Calculated properties

formula  case  functional  remark  E_seg at the most favorable segregation site, relative to a substitutional site in bulk Mo (negative if bound) [eV]
P at the Σ11 (332)[1-10] symmetric tilt grain boundary in bcc Mo  one solute atom per 0.93 nm²  PBEsol  the same calculation in r2SCAN missed its lab check  -1.20